{"compound": "HfS6TiZr", "space_group": "No. 156", "method": "PET-OMat-S+D3(BJ) (machine-learned potential)", "lowest Γ-point phonon frequency excluding acoustic modes (imaginary reported as negative) [cm⁻¹]": -48.15}
{"compound": "Cd5S3SeTe", "space_group": "No. 44", "method": "r2SCAN", "lowest Γ-point phonon frequency excluding acoustic modes (imaginary reported as negative) [cm⁻¹]": 30.18}
{"compound": "Hf3InTi", "space_group": "No. 44", "system": "+1% uniaxial strain along [100]", "method": "MACE-MPA-0 (machine-learned potential)", "lowest Γ-point phonon frequency excluding acoustic modes (imaginary reported as negative) [cm⁻¹]": 53.42}
{"compound": "CrNb3", "space_group": "No. 123", "method": "SevenNet-l3i5 (machine-learned potential)", "lowest Γ-point phonon frequency excluding acoustic modes (imaginary reported as negative) [cm⁻¹]": 73.34}